## Mo₄CoGaSe₇S (R3m)
HSE06 results
largest atomic spin magnetic moment: 1.694 Bohr magnetons

## CuCr₂Te₄ (copper chromium telluride) (I4₁/amd), Fe on the Cu site, 1 out of 4
PBEsol results
largest atomic spin magnetic moment: 2.964 Bohr magnetons

## PdNiF₆ (palladium nickel fluoride) (R3̄)
r2SCAN+rVV10 results
largest atomic spin magnetic moment: 1.701 Bohr magnetons

## BaCuCrTe₃ (barium copper chromium telluride) (P2₁/m), (010) surface, d_slab = 6.3 Å
optB88-vdW results
largest atomic spin magnetic moment: 3.711 Bohr magnetons

## Nb₂VO₆ (niobium vanadium oxide) (C2/m)
rSCAN results
largest atomic spin magnetic moment: 2.613 Bohr magnetons

## Cr₂O₃ (chromium oxide) (Immm)
PBEsol+U results
remark: not the ground state
largest atomic spin magnetic moment: 2.914 Bohr magnetons
observed: Cr2O3 (corundum, R-3c): ordered moment 2.76 μB (for Cr, extrapolated to 0 K)

## Ga14Se7BiTe13 (P1)
WC results
remark: doubtful
largest atomic spin magnetic moment: 0.044 Bohr magnetons

## FrCrSe₂ (francium chromium selenide) (R3̄m), (112̄0) surface, d_slab = 7.7 Å
optB86b-vdW+U results
largest atomic spin magnetic moment: 3.541 Bohr magnetons

## Rb₂NaMnF₆ (rubidium sodium manganese fluoride) (I4/mmm)
PBEsol results
largest atomic spin magnetic moment: 3.328 Bohr magnetons

## CsMnVCl6 (P312), (11-20) surface, 12.6 Å film
HSE06 results
largest atomic spin magnetic moment: 4.602 Bohr magnetons

## MgVI₄ (magnesium vanadium iodide) (R3̄m)
LDA results
largest atomic spin magnetic moment: 2.562 Bohr magnetons

## FeIr₄Co₃ intermetallic (I4/mmm), neutral antisite Fe on the Ir sublattice, calculated in a cell of 32 atoms
HSE06 results
largest atomic spin magnetic moment: 3.535 Bohr magnetons